Relaxed structures from a DFT study of Hf(NMe2)4 adsorbed on bare WC(0001), ending in W

They can include metastable forms and reference structures, such as a clean host or a free molecule. Learned potentials proposed many of the starting structures, and made any amorphous part.

A slab (C44H24HfN4W48), relaxed in r2SCAN+rVV10 with the first 36 atoms held:
121
Lattice="10.0706 0 0 -5.0353 8.7213 0 0 0 32" pbc="T T F"
W 0 0 5
W 5.035 0 5
W 2.518 1.454 5
W 7.553 1.454 5
W 0 2.907 5
W 5.035 2.907 5
W -2.518 4.361 5
W 2.518 4.361 5
W 0 5.814 5
W 5.035 5.814 5
W -2.518 7.268 5
W 2.518 7.268 5
C 1.679 0 6.416
C 6.714 0 6.416
C -0.839 1.454 6.416
C 4.196 1.454 6.416
C 1.679 2.907 6.416
C 6.714 2.907 6.416
C -0.839 4.361 6.416
C 4.196 4.361 6.416
C -3.357 5.814 6.416
C 1.679 5.814 6.416
C -0.839 7.268 6.416
C 4.196 7.268 6.416
W 0 0 7.833
W 5.035 0 7.833
W 2.518 1.454 7.833
W 7.553 1.454 7.833
W 0 2.907 7.833
W 5.035 2.907 7.833
W -2.518 4.361 7.833
W 2.518 4.361 7.833
W 0 5.814 7.833
W 5.035 5.814 7.833
W -2.518 7.268 7.833
W 2.518 7.268 7.833
C 6.712 0.001 9.25
C -0.838 1.456 9.249
C 1.677 2.908 9.25
C 4.197 4.362 9.25
C 4.197 7.267 9.25
C 4.197 1.452 9.25
C 6.716 2.911 9.252
C -0.842 4.366 9.258
C -3.352 5.815 9.258
C 1.674 5.815 9.253
C -0.842 7.264 9.258
C -3.354 8.718 9.253
W 2.519 1.45 10.664
W 7.554 1.457 10.663
W -0.003 2.912 10.67
W 5.038 2.91 10.664
W -2.514 4.366 10.684
W 2.514 4.362 10.664
W -0.006 5.815 10.685
W 5.041 5.814 10.67
W -2.514 7.263 10.685
W 2.514 7.267 10.664
W -5.033 8.719 10.664
W -0.003 8.716 10.67
C 6.715 0.002 12.088
C 4.197 1.456 12.089
C 9.232 1.45 12.086
C 1.68 2.901 12.086
C 6.716 2.911 12.103
C -0.848 4.376 12.143
C 4.193 4.359 12.087
C -3.339 5.814 12.143
C 1.671 5.813 12.106
C -0.849 7.251 12.143
C 4.19 7.266 12.085
C -3.354 8.714 12.105
W 5.051 0.027 13.436
W 10.059 0.018 13.441
W 7.542 1.437 13.445
W 2.505 1.471 13.447
W 0.018 2.877 13.436
W 5.028 2.889 13.447
W 2.539 4.36 13.442
W 5 5.814 13.436
W 2.539 7.266 13.445
W 7.537 4.332 13.547
W 0.038 5.811 13.554
W -2.541 7.298 13.553
H 2.4 1.04 15.828
H 7.47 1.823 15.8
H 5.42 2.996 15.794
H 2.211 6.982 15.832
N 7.321 3.94 15.879
N 0.432 5.829 15.866
N -2.733 7.642 15.862
H 2.147 4.585 16.001
H -4.675 8.493 15.996
H 3.964 0.234 16.076
H -1.056 2.664 16.054
H 0.612 3.729 16.143
H 5.363 4.751 16.075
Hf -1.693 5.79 16.095
H 5.433 6.735 16.128
H 0.727 7.928 16.068
C 2.903 0.17 16.316
C 7.955 2.697 16.302
C 5.929 3.85 16.306
C 1.205 6.98 16.317
C 1.117 4.657 16.41
C -4.093 7.638 16.402
H 2.761 0.311 17.398
H 7.832 2.523 17.38
H 5.847 3.638 17.381
H 1.395 6.936 17.399
H 1.197 4.727 17.505
H -4.077 7.737 17.498
H -0.683 7.562 18.141
N -1.737 5.726 18.181
H 7.33 3.959 18.719
C -1.104 6.847 18.852
C -2.265 4.824 19.176
H -0.281 6.52 19.507
H -1.817 7.401 19.484
H -1.474 4.452 19.848
H -3.016 5.317 19.816

A slab (C44H24HfN4W48), relaxed in r2SCAN+rVV10 with the first 36 atoms held:
121
Lattice="10.0706 0 0 -5.0353 8.7213 0 0 0 32" pbc="T T F"
W 0 0 5
W 5.035 0 5
W 2.518 1.454 5
W 7.553 1.454 5
W 0 2.907 5
W 5.035 2.907 5
W -2.518 4.361 5
W 2.518 4.361 5
W 0 5.814 5
W 5.035 5.814 5
W -2.518 7.268 5
W 2.518 7.268 5
C 1.679 0 6.416
C 6.714 0 6.416
C -0.839 1.454 6.416
C 4.196 1.454 6.416
C 1.679 2.907 6.416
C 6.714 2.907 6.416
C -0.839 4.361 6.416
C 4.196 4.361 6.416
C -3.357 5.814 6.416
C 1.679 5.814 6.416
C -0.839 7.268 6.416
C 4.196 7.268 6.416
W 0 0 7.833
W 5.035 0 7.833
W 2.518 1.454 7.833
W 7.553 1.454 7.833
W 0 2.907 7.833
W 5.035 2.907 7.833
W -2.518 4.361 7.833
W 2.518 4.361 7.833
W 0 5.814 7.833
W 5.035 5.814 7.833
W -2.518 7.268 7.833
W 2.518 7.268 7.833
C -0.838 1.453 9.25
C 6.712 2.908 9.25
C -0.838 4.363 9.249
C 4.197 4.36 9.25
C 1.677 5.815 9.25
C 4.197 7.27 9.249
C 1.684 0.001 9.258
C 6.71 0.001 9.252
C 4.194 1.45 9.258
C 1.681 2.904 9.253
C -3.355 5.818 9.252
C -0.842 7.273 9.258
W 0.006 0 10.67
W 5.029 0.001 10.685
W 2.521 1.449 10.685
W 7.549 1.453 10.664
W 0.003 2.905 10.664
W 5.032 2.902 10.67
W -2.517 4.364 10.664
W 2.519 4.357 10.664
W -0.003 5.819 10.67
W 5.038 5.817 10.664
W -2.514 7.274 10.684
W 2.514 7.269 10.664
C 1.696 0 12.142
C 4.186 1.437 12.143
C 9.225 1.452 12.086
C 1.681 2.9 12.105
C 6.715 2.909 12.089
C -0.839 4.358 12.087
C 4.197 4.363 12.089
C -3.355 5.819 12.103
C 1.68 5.809 12.086
C -0.848 7.284 12.142
C 4.193 7.267 12.087
C 1.671 8.72 12.105
W 10.035 0 13.436
W 7.574 1.451 13.446
W -0.012 2.926 13.442
W 5.051 2.934 13.436
W 7.541 4.345 13.446
W 2.505 4.378 13.446
W 0.017 5.784 13.436
W 5.027 5.796 13.446
W 2.539 7.268 13.442
W -2.534 7.24 13.546
W 2.495 1.484 13.553
W 0.037 8.718 13.553
H 7.252 1.153 15.827
H 2.408 3.954 15.819
H -2.62 4.735 15.798
H 5.407 5.914 15.793
N 5.466 0.009 15.865
N 2.31 1.835 15.863
N -2.761 6.853 15.878
H 0.371 2.689 15.997
H 2.14 7.479 16
H 0.405 0.932 16.14
H 5.772 2.106 16.07
H 3.973 3.15 16.065
H -1.073 5.57 16.067
H 0.602 6.628 16.137
H 5.355 7.671 16.06
Hf -1.694 8.698 16.093
C 6.247 1.155 16.315
C 2.913 3.086 16.309
C -2.135 5.606 16.305
C 5.917 6.771 16.3
C 0.952 1.836 16.407
C 1.11 7.553 16.407
H 6.439 1.107 17.396
H 2.774 3.233 17.39
H -2.27 5.432 17.382
H 5.829 6.567 17.377
H 0.972 1.941 17.502
H 1.188 7.621 17.503
H 4.356 1.738 18.126
N -1.742 8.628 18.178
H -2.758 6.872 18.725
C 3.934 1.026 18.842
C -2.273 7.734 19.178
H 4.76 0.698 19.494
H 3.228 1.587 19.476
H -1.481 7.357 19.846
H -3.015 8.236 19.82

A slab (C44H24HfN4W48), relaxed in r2SCAN+rVV10 with the first 36 atoms held:
121
Lattice="10.0706 0 0 -5.0353 8.7213 0 0 0 32" pbc="T T F"
W 0 0 5
W 5.035 0 5
W 2.518 1.454 5
W 7.553 1.454 5
W 0 2.907 5
W 5.035 2.907 5
W -2.518 4.361 5
W 2.518 4.361 5
W 0 5.814 5
W 5.035 5.814 5
W -2.518 7.268 5
W 2.518 7.268 5
C 1.679 0 6.416
C 6.714 0 6.416
C -0.839 1.454 6.416
C 4.196 1.454 6.416
C 1.679 2.907 6.416
C 6.714 2.907 6.416
C -0.839 4.361 6.416
C 4.196 4.361 6.416
C -3.357 5.814 6.416
C 1.679 5.814 6.416
C -0.839 7.268 6.416
C 4.196 7.268 6.416
W 0 0 7.833
W 5.035 0 7.833
W 2.518 1.454 7.833
W 7.553 1.454 7.833
W 0 2.907 7.833
W 5.035 2.907 7.833
W -2.518 4.361 7.833
W 2.518 4.361 7.833
W 0 5.814 7.833
W 5.035 5.814 7.833
W -2.518 7.268 7.833
W 2.518 7.268 7.833
C 6.708 0 9.257
C 4.198 1.45 9.256
C -0.838 1.453 9.254
C 1.679 2.908 9.251
C 6.717 2.908 9.252
C -0.839 4.364 9.257
C 4.197 4.362 9.252
C -3.354 5.817 9.261
C 1.672 5.817 9.256
C -0.84 7.268 9.267
C 4.197 7.268 9.255
C -3.354 8.719 9.258
W 2.522 1.451 10.665
W 7.553 1.451 10.663
W 0.001 2.912 10.663
W 5.04 2.905 10.66
W -2.513 4.363 10.671
W 2.515 4.364 10.658
W -0.008 5.819 10.684
W 5.038 5.816 10.667
W -2.514 7.269 10.684
W 2.51 7.269 10.666
W -5.03 8.719 10.669
W -0.004 8.718 10.683
C 6.691 0.004 12.109
C 4.201 1.445 12.105
C -0.84 1.456 12.093
C 1.681 2.908 12.091
C 6.717 2.906 12.097
C -0.837 4.366 12.116
C 4.198 4.353 12.084
C -3.349 5.822 12.121
C 1.657 5.808 12.096
C 4.195 7.269 12.09
C -3.345 8.713 12.114
C -0.843 7.269 12.187
W 2.511 1.464 13.439
W 7.558 1.468 13.445
W -0.001 2.886 13.441
W 5.027 2.909 13.428
W 2.54 4.354 13.427
W 2.506 7.267 13.43
W -0.002 0.039 13.454
W 7.562 4.343 13.469
W 5.012 5.8 13.465
W 5.058 0.042 13.553
W 0.055 5.764 13.552
W -2.55 7.271 13.567
H 4.152 7.265 14.511
C 6.623 5.751 15.156
H 7.103 4.796 15.53
H 5.565 5.611 15.536
N -2.854 6.946 15.74
H 6.977 1.505 15.887
N 0.354 5.445 15.883
N 5.169 0.393 15.963
H 0.242 3.331 16.033
H 2.338 4.688 16.02
H 5.403 8.028 16.015
H 3.296 1.382 16.125
H 4.683 2.464 16.06
H 2.215 6.446 16.076
Hf -0.774 7.204 16.107
H -1.293 4.157 16.29
H 2.147 8.506 16.266
C 6.532 0.642 16.43
C 1.72 5.528 16.397
C 4.335 1.492 16.455
C -0.224 4.235 16.475
C -3.764 7.733 16.569
H -3.272 8.654 16.883
H 6.545 0.913 17.495
H 1.722 5.476 17.497
H -4.061 7.169 17.46
H 4.363 1.545 17.554
H -0.037 4.211 17.557
H -2.401 5.543 18.061
N -0.99 7.11 18.183
C -1.868 6.14 18.807
H 0.381 8.59 18.779
C -0.31 7.866 19.211
H -2.624 6.627 19.445
H -1.314 5.44 19.453
H -1.019 8.42 19.848
H 0.272 7.213 19.881

A slab (C44H24HfN4W48), relaxed in r2SCAN+rVV10 with the first 36 atoms held:
121
Lattice="10.0706 0 0 -5.0353 8.7213 0 0 0 32" pbc="T T F"
W 0 0 5
W 5.035 0 5
W 2.518 1.454 5
W 7.553 1.454 5
W 0 2.907 5
W 5.035 2.907 5
W -2.518 4.361 5
W 2.518 4.361 5
W 0 5.814 5
W 5.035 5.814 5
W -2.518 7.268 5
W 2.518 7.268 5
C 1.679 0 6.416
C 6.714 0 6.416
C -0.839 1.454 6.416
C 4.196 1.454 6.416
C 1.679 2.907 6.416
C 6.714 2.907 6.416
C -0.839 4.361 6.416
C 4.196 4.361 6.416
C -3.357 5.814 6.416
C 1.679 5.814 6.416
C -0.839 7.268 6.416
C 4.196 7.268 6.416
W 0 0 7.833
W 5.035 0 7.833
W 2.518 1.454 7.833
W 7.553 1.454 7.833
W 0 2.907 7.833
W 5.035 2.907 7.833
W -2.518 4.361 7.833
W 2.518 4.361 7.833
W 0 5.814 7.833
W 5.035 5.814 7.833
W -2.518 7.268 7.833
W 2.518 7.268 7.833
C 6.71 0 9.249
C -0.836 1.454 9.253
C 4.195 1.454 9.253
C 1.678 2.908 9.254
C 6.714 2.911 9.253
C -0.842 4.364 9.259
C 4.198 4.366 9.254
C -3.352 5.814 9.263
C 1.675 5.815 9.254
C -0.843 7.262 9.26
C 4.199 7.266 9.255
C -3.354 8.72 9.261
W 2.518 1.452 10.669
W 7.552 1.455 10.657
W -0.001 2.912 10.668
W 5.037 2.913 10.662
W -2.516 4.364 10.681
W 2.516 4.365 10.664
W -0.007 5.813 10.679
W 5.043 5.815 10.675
W -2.515 7.261 10.684
W 2.514 7.268 10.66
W -5.031 8.72 10.668
W -0.006 8.717 10.665
C 6.704 0.003 12.079
C 9.229 1.446 12.083
C 4.202 1.459 12.088
C 1.688 2.914 12.098
C 6.712 2.903 12.097
C -0.849 4.373 12.134
C 4.198 4.371 12.093
C 1.671 5.816 12.099
C -0.85 7.247 12.137
C 4.19 7.263 12.094
C -3.34 8.711 12.125
C -3.332 5.804 12.157
W 5.03 0.023 13.434
W 7.536 1.425 13.427
W 0.013 2.889 13.428
W 5.027 2.899 13.443
W 2.554 4.391 13.446
W 2.502 7.275 13.43
W 2.542 1.486 13.454
W 7.554 4.274 13.547
W 0.03 5.811 13.54
W 5.012 5.839 13.471
W 5.012 8.714 13.466
W -2.517 7.274 13.565
H 0.846 1.458 14.45
C 5.784 7.311 15.228
H 5.201 6.455 15.649
H 5.188 8.196 15.587
N -2.928 7.395 15.745
H 2.279 4.806 15.807
N 7.392 3.877 15.865
N 0.439 5.855 15.927
H 2.052 7.24 15.941
H 2.122 0.779 16.013
H 7.663 1.772 15.968
H 5.507 2.911 15.953
H -0.915 2.711 16.071
Hf -1.673 5.718 16.085
H 0.45 7.969 16.107
H 0.862 3.788 16.16
H 5.439 4.658 16.204
C 8.107 2.709 16.37
C 6.039 3.775 16.409
C 1.304 4.763 16.353
C 1.047 7.098 16.391
C -2.668 8.576 16.561
H -1.609 8.629 16.813
H 1.56 4.844 17.419
H 8.038 2.661 17.468
H 6.068 3.598 17.492
H 1.18 7.09 17.483
H -3.255 8.546 17.485
H 6.185 6.25 18.049
N -1.814 5.849 18.164
H 0.168 5.462 18.746
C -3.098 6.095 18.792
C -0.808 5.667 19.185
H 6.66 5.254 19.432
H -3.07 6.989 19.435
H -0.708 6.56 19.822
H -1.052 4.826 19.855

A slab (C44H24HfN4W48), relaxed in r2SCAN+rVV10 with the first 36 atoms held:
121
Lattice="10.0706 0 0 -5.0353 8.7213 0 0 0 32" pbc="T T F"
W 0 0 5
W 5.035 0 5
W 2.518 1.454 5
W 7.553 1.454 5
W 0 2.907 5
W 5.035 2.907 5
W -2.518 4.361 5
W 2.518 4.361 5
W 0 5.814 5
W 5.035 5.814 5
W -2.518 7.268 5
W 2.518 7.268 5
C 1.679 0 6.416
C 6.714 0 6.416
C -0.839 1.454 6.416
C 4.196 1.454 6.416
C 1.679 2.907 6.416
C 6.714 2.907 6.416
C -0.839 4.361 6.416
C 4.196 4.361 6.416
C -3.357 5.814 6.416
C 1.679 5.814 6.416
C -0.839 7.268 6.416
C 4.196 7.268 6.416
W 0 0 7.833
W 5.035 0 7.833
W 2.518 1.454 7.833
W 7.553 1.454 7.833
W 0 2.907 7.833
W 5.035 2.907 7.833
W -2.518 4.361 7.833
W 2.518 4.361 7.833
W 0 5.814 7.833
W 5.035 5.814 7.833
W -2.518 7.268 7.833
W 2.518 7.268 7.833
C 4.196 7.267 9.249
C 1.679 0 9.25
C 6.714 0.003 9.253
C -0.839 1.459 9.259
C 4.197 1.454 9.253
C 1.674 2.908 9.255
C 6.718 2.911 9.259
C -0.841 4.362 9.269
C 4.195 4.36 9.251
C -3.352 5.81 9.258
C 1.672 5.814 9.257
C -0.837 7.264 9.259
W 0 0.001 10.657
W 2.514 1.457 10.661
W 7.556 1.46 10.672
W -0.003 2.913 10.682
W 5.039 2.909 10.664
W -2.51 4.358 10.69
W 2.511 4.36 10.665
W -0.003 5.81 10.688
W 5.038 5.81 10.66
W -2.513 7.262 10.666
W 2.514 7.27 10.661
W 0.001 8.72 10.666
C 1.675 0.01 12.075
C 6.718 0.003 12.096
C -0.829 1.463 12.113
C 4.196 1.454 12.09
C 1.663 2.907 12.11
C 6.72 2.914 12.121
C 4.191 4.358 12.09
C 1.666 5.814 12.104
C 6.717 5.799 12.109
C -0.827 7.257 12.12
C 4.189 7.263 12.077
C -0.836 4.357 12.196
W 5.053 0.026 13.446
W 2.542 1.447 13.44
W 5.023 2.9 13.444
W 2.527 4.35 13.438
W 5.004 5.826 13.429
W -2.54 7.311 13.428
W 2.517 7.259 13.43
W 5.057 8.678 13.443
W 7.546 1.444 13.472
W 0.024 2.865 13.564
W 7.468 4.357 13.572
W 0.056 5.851 13.562
H -1.692 5.878 14.416
C 9.276 1.304 15.132
H 9.724 0.312 15.472
H 8.226 1.219 15.54
N -0.044 2.402 15.73
H 1.738 1.268 15.901
N 7.092 4.427 15.924
N 0.289 6.051 16.031
H 0.355 8.169 16.035
H 5.328 3.263 16.093
H 5.425 5.723 16.139
H -3.092 6.545 16.121
H 2.318 6.68 16.134
Hf -0.885 4.294 16.159
H 2.094 4.938 16.151
H 6.816 2.348 16.297
H -1.249 7.491 16.327
C 1.132 1.982 16.488
C 6.351 3.308 16.513
C 6.478 5.64 16.468
C 1.662 5.878 16.511
C -0.189 7.342 16.531
H 1.76 2.844 16.71
H 0.837 1.497 17.425
H 6.266 3.436 17.601
H 6.487 5.613 17.569
H 1.697 5.896 17.612
H -0.006 7.44 17.61
H 8.654 1.873 18.032
N -0.877 3.904 18.198
C -1.217 2.63 18.795
H -0.4 5.86 18.815
C -0.636 4.882 19.237
H -0.406 2.252 19.439
H 7.955 2.704 19.429
H 0.206 4.589 19.885
H -1.513 5.007 19.892

A slab (C44H24HfN4W48), relaxed in rev-vdW-DF2 with the first 36 atoms held:
121
Lattice="10.1008 0 0 -5.0504 8.7475 0 0 0 32.096" pbc="T T F"
W 0 0 5.015
W 5.05 0 5.015
W 2.526 1.458 5.015
W 7.576 1.458 5.015
W 0 2.916 5.015
W 5.05 2.916 5.015
W -2.526 4.374 5.015
W 2.526 4.374 5.015
W 0 5.831 5.015
W 5.05 5.831 5.015
W -2.526 7.29 5.015
W 2.526 7.29 5.015
C 1.684 0 6.435
C 6.734 0 6.435
C -0.842 1.458 6.435
C 4.209 1.458 6.435
C 1.684 2.916 6.435
C 6.734 2.916 6.435
C -0.841 4.374 6.435
C 4.209 4.374 6.435
C -3.367 5.831 6.435
C 1.684 5.831 6.435
C -0.842 7.29 6.435
C 4.209 7.29 6.435
W 0 0 7.856
W 5.05 0 7.856
W 2.526 1.458 7.856
W 7.576 1.458 7.856
W 0 2.916 7.856
W 5.05 2.916 7.856
W -2.526 4.374 7.856
W 2.526 4.374 7.856
W 0 5.831 7.856
W 5.05 5.831 7.856
W -2.526 7.29 7.856
W 2.526 7.29 7.856
C 1.689 0.001 9.286
C 6.73 0.001 9.28
C -0.841 1.457 9.277
C 4.206 1.454 9.286
C 1.686 2.913 9.28
C 6.732 2.916 9.278
C -0.841 4.376 9.277
C 4.21 4.372 9.278
C -3.365 5.835 9.28
C 1.682 5.832 9.277
C -0.844 7.295 9.286
C 4.21 7.292 9.277
W 0.007 0 10.703
W 5.044 0.001 10.718
W 2.529 1.453 10.718
W 7.572 1.457 10.696
W 0.003 2.914 10.696
W 5.047 2.91 10.703
W -2.525 4.378 10.696
W 2.526 4.37 10.696
W -0.003 5.838 10.703
W 5.053 5.834 10.696
W -2.522 7.296 10.717
W 2.522 7.292 10.697
C 9.255 1.458 12.122
C 1.686 2.908 12.143
C 6.735 2.916 12.125
C -0.843 4.372 12.123
C 4.208 4.375 12.125
C -3.364 5.837 12.14
C 1.685 5.828 12.122
C 4.207 7.288 12.123
C 1.675 8.746 12.143
C 1.702 0 12.18
C 4.198 1.44 12.18
C -0.851 7.306 12.18
W 10.066 0 13.476
W 7.599 1.457 13.485
W -0.013 2.936 13.481
W 5.066 2.944 13.476
W 2.513 4.394 13.485
W 7.563 4.356 13.484
W 0.017 5.802 13.476
W 5.041 5.812 13.484
W 2.549 7.289 13.482
W 2.504 1.487 13.596
W -2.541 7.263 13.588
W 0.035 8.744 13.596
H -2.623 4.742 15.829
H 5.42 5.931 15.837
N 5.487 0.006 15.903
H 7.276 1.164 15.86
N 2.308 1.841 15.904
H 2.41 3.97 15.854
N -2.766 6.87 15.93
H 0.359 2.7 16.024
H 2.16 7.501 16.025
H 5.781 2.115 16.106
H 3.984 3.156 16.105
H -1.067 5.583 16.107
H 5.372 7.699 16.114
Hf -1.698 8.725 16.145
H 0.394 0.931 16.173
H 0.613 6.641 16.171
C -2.137 5.617 16.348
C 6.264 1.16 16.355
C 0.944 1.842 16.444
C 2.915 3.095 16.352
C 5.937 6.79 16.354
C 1.123 7.574 16.443
H 6.462 1.112 17.445
H 2.773 3.246 17.441
H -2.274 5.429 17.433
H 5.849 6.579 17.439
H 0.958 1.953 17.547
H 1.21 7.641 17.547
H 4.38 1.797 18.233
N -1.716 8.691 18.244
H -2.724 6.905 18.761
C 3.971 1.055 18.935
C -2.235 7.766 19.23
H 4.811 0.715 19.577
H 3.257 1.59 19.597
H -1.43 7.377 19.89
H -2.981 8.253 19.896

A slab (C44H24HfN4W48), relaxed in vdW-DF2 with the first 36 atoms held:
121
Lattice="10.3133 0 0 -5.1566 8.9315 0 0 0 32.7712" pbc="T T F"
W 0 0 5.12
W 5.156 0 5.12
W 2.579 1.489 5.12
W 7.735 1.489 5.12
W 0 2.977 5.12
W 5.156 2.977 5.12
W -2.579 4.466 5.12
W 2.579 4.466 5.12
W 0 5.954 5.12
W 5.156 5.954 5.12
W -2.579 7.443 5.12
W 2.579 7.443 5.12
C 1.719 0 6.571
C 6.876 0 6.571
C -0.859 1.489 6.571
C 4.297 1.489 6.571
C 1.719 2.977 6.571
C 6.876 2.977 6.571
C -0.859 4.466 6.571
C 4.297 4.466 6.571
C -3.438 5.954 6.571
C 1.72 5.954 6.571
C -0.859 7.443 6.571
C 4.297 7.443 6.571
W 0 0 8.022
W 5.156 0 8.022
W 2.579 1.489 8.022
W 7.735 1.489 8.022
W 0 2.977 8.022
W 5.156 2.977 8.022
W -2.579 4.466 8.022
W 2.579 4.466 8.022
W 0 5.954 8.022
W 5.156 5.954 8.022
W -2.579 7.443 8.022
W 2.579 7.443 8.022
C 1.726 0.001 9.481
C 6.87 0.001 9.473
C -0.857 1.488 9.468
C 4.294 1.484 9.482
C 1.722 2.973 9.473
C 6.873 2.977 9.468
C -0.859 4.468 9.468
C 4.298 4.464 9.468
C -3.435 5.959 9.473
C 1.717 5.956 9.468
C -0.863 7.449 9.481
C 4.299 7.445 9.468
W 0.008 0 10.921
W 5.149 0.001 10.947
W 2.583 1.482 10.947
W 7.731 1.487 10.914
W 0.004 2.975 10.914
W 5.152 2.97 10.922
W -2.578 4.47 10.913
W 2.579 4.462 10.914
W -0.004 5.961 10.921
W 5.16 5.957 10.913
W 2.574 7.445 10.914
W -2.574 7.45 10.945
C 1.74 0.001 12.439
C 4.285 1.468 12.441
C 9.452 1.487 12.364
C 1.723 2.966 12.392
C 6.875 2.975 12.365
C -0.861 4.465 12.364
C 4.296 4.464 12.366
C -3.434 5.96 12.387
C 1.719 5.952 12.364
C 4.297 7.441 12.364
C -0.869 7.462 12.439
C 1.707 8.929 12.391
W -0.016 3.002 13.749
W 2.608 7.441 13.749
W 7.764 1.489 13.751
W 5.174 3.007 13.75
W 7.721 4.445 13.75
W 2.564 4.491 13.751
W 0.016 5.921 13.75
W 5.146 5.932 13.75
W 5.12 8.929 13.75
W 2.554 1.523 13.897
W -2.596 7.412 13.879
W 0.043 8.927 13.896
N 2.357 1.851 16.334
N 0.429 8.919 16.335
H 7.362 1.179 16.373
H 2.506 3.984 16.387
H -2.632 4.904 16.404
H 5.566 6.123 16.396
N -2.812 7.036 16.445
H 0.426 0.955 16.592
H 5.872 2.099 16.586
H 0.408 2.714 16.557
H 4.047 3.148 16.586
H -1.105 5.755 16.629
H 0.617 6.798 16.591
H 2.15 7.66 16.553
H 5.538 7.871 16.628
Hf -1.734 8.9 16.582
C 6.358 1.158 16.834
C 2.99 3.1 16.839
C 0.979 1.838 16.905
C -2.16 5.776 16.889
C 6.083 6.967 16.886
C 1.106 7.718 16.904
H 6.503 1.096 17.92
H 2.87 3.186 17.926
H 1.019 1.868 18.003
H -2.262 5.637 17.974
H 6.012 6.803 17.969
H 1.114 7.767 18.002
N 3.458 0.027 18.723
H 4.541 1.869 18.78
H -2.746 7.183 19.244
C 4.11 1.13 19.454
C -2.249 8.025 19.716
H 4.922 0.759 20.101
H 3.395 1.656 20.108
H -1.458 7.623 20.37
H -2.983 8.523 20.371

A slab (C36W48), relaxed in rev-vdW-DF2 with the first 36 atoms held:
84
Lattice="10.1008 0 0 -5.0504 8.7475 0 0 0 32.096" pbc="T T F"
W 0 0 5.015
W 5.05 0 5.015
W 2.526 1.458 5.015
W 7.576 1.458 5.015
W 0 2.916 5.015
W 5.05 2.916 5.015
W -2.526 4.374 5.015
W 2.526 4.374 5.015
W 0 5.831 5.015
W 5.05 5.831 5.015
W -2.526 7.29 5.015
W 2.526 7.29 5.015
C 1.684 0 6.435
C 6.734 0 6.435
C -0.842 1.458 6.435
C 4.209 1.458 6.435
C 1.684 2.916 6.435
C 6.734 2.916 6.435
C -0.841 4.374 6.435
C 4.209 4.374 6.435
C -3.367 5.831 6.435
C 1.684 5.831 6.435
C -0.842 7.29 6.435
C 4.209 7.29 6.435
W 0 0 7.856
W 5.05 0 7.856
W 2.526 1.458 7.856
W 7.576 1.458 7.856
W 0 2.916 7.856
W 5.05 2.916 7.856
W -2.526 4.374 7.856
W 2.526 4.374 7.856
W 0 5.831 7.856
W 5.05 5.831 7.856
W -2.526 7.29 7.856
W 2.526 7.29 7.856
C 1.684 0.001 9.282
C 6.734 0.001 9.281
C -0.842 1.458 9.282
C 4.209 1.458 9.282
C 1.684 2.916 9.282
C 6.734 2.916 9.282
C -0.842 4.374 9.282
C 4.209 4.374 9.282
C -3.367 5.832 9.282
C 1.684 5.832 9.282
C -0.842 7.29 9.281
C 4.209 7.29 9.282
W 0 0 10.704
W 5.05 0 10.704
W 2.525 1.458 10.704
W 7.576 1.458 10.704
W 0 2.916 10.704
W 5.05 2.916 10.704
W -2.525 4.374 10.704
W 2.525 4.374 10.704
W 0 5.832 10.704
W 5.05 5.832 10.704
W -2.525 7.29 10.704
W 2.525 7.29 10.704
C 4.208 1.457 12.142
C 9.258 1.457 12.142
C 1.683 2.915 12.142
C 6.733 2.915 12.142
C -0.842 4.373 12.142
C 4.208 4.373 12.142
C 1.683 5.831 12.142
C 6.733 5.831 12.142
C -0.842 7.288 12.142
C 4.208 7.289 12.142
C -3.368 8.747 12.142
C 1.683 8.747 12.142
W 0 0 13.501
W 5.05 0 13.501
W 2.525 1.458 13.501
W 7.576 1.458 13.501
W 0 2.916 13.501
W 5.05 2.916 13.501
W -2.525 4.374 13.501
W 2.525 4.374 13.501
W 0 5.832 13.501
W 5.05 5.832 13.501
W -2.525 7.29 13.501
W 2.525 7.29 13.501

A slab (C36W48), relaxed in vdW-DF2 with the first 36 atoms held:
84
Lattice="10.3133 0 0 -5.1566 8.9315 0 0 0 32.7712" pbc="T T F"
W 0 0 5.12
W 5.156 0 5.12
W 2.579 1.489 5.12
W 7.735 1.489 5.12
W 0 2.977 5.12
W 5.156 2.977 5.12
W -2.579 4.466 5.12
W 2.579 4.466 5.12
W 0 5.954 5.12
W 5.156 5.954 5.12
W -2.579 7.443 5.12
W 2.579 7.443 5.12
C 1.719 0 6.571
C 6.876 0 6.571
C -0.859 1.489 6.571
C 4.297 1.489 6.571
C 1.719 2.977 6.571
C 6.876 2.977 6.571
C -0.859 4.466 6.571
C 4.297 4.466 6.571
C -3.438 5.954 6.571
C 1.72 5.954 6.571
C -0.859 7.443 6.571
C 4.297 7.443 6.571
W 0 0 8.022
W 5.156 0 8.022
W 2.579 1.489 8.022
W 7.735 1.489 8.022
W 0 2.977 8.022
W 5.156 2.977 8.022
W -2.579 4.466 8.022
W 2.579 4.466 8.022
W 0 5.954 8.022
W 5.156 5.954 8.022
W -2.579 7.443 8.022
W 2.579 7.443 8.022
C 1.719 0.001 9.474
C 6.876 0.001 9.474
C -0.859 1.489 9.474
C 4.297 1.489 9.474
C 1.719 2.978 9.474
C 6.876 2.978 9.474
C -0.859 4.466 9.474
C 4.297 4.466 9.474
C -3.438 5.955 9.474
C 1.719 5.955 9.474
C -0.859 7.443 9.474
C 4.297 7.444 9.474
W 0 0 10.923
W 5.157 0 10.923
W 2.578 1.489 10.923
W 7.735 1.489 10.923
W 0 2.978 10.923
W 5.157 2.977 10.923
W -2.578 4.466 10.923
W 2.578 4.466 10.923
W 0 5.955 10.923
W 5.157 5.955 10.924
W -2.578 7.443 10.923
W 2.578 7.443 10.923
C 4.296 1.487 12.39
C 9.453 1.487 12.39
C 1.718 2.976 12.39
C 6.875 2.976 12.39
C -0.86 4.464 12.39
C 4.296 4.464 12.39
C 1.718 5.953 12.39
C 6.875 5.953 12.39
C -0.86 7.441 12.39
C 4.296 7.442 12.39
C -3.439 8.93 12.39
C 1.718 8.93 12.39
W 0 0 13.777
W 5.157 0 13.777
W 2.578 1.489 13.777
W 7.735 1.489 13.777
W 0 2.977 13.777
W 5.157 2.977 13.777
W -2.578 4.466 13.777
W 2.578 4.466 13.777
W 0 5.954 13.777
W 5.157 5.954 13.777
W -2.578 7.443 13.777
W 2.578 7.443 13.777
